Computed values

reaction Ru(acac)2(CO)2(g) + 6 (CH3)2NNH2(g) → Ru(s) + 6 CH3NCH2(g) + 6 HCN(g) + 6 CO(g) + 13 H2(g), acac: acetylacetonate by CCSD(T) with measured sublimation enthalpies -> ΔrH(298 K) 12.31 eV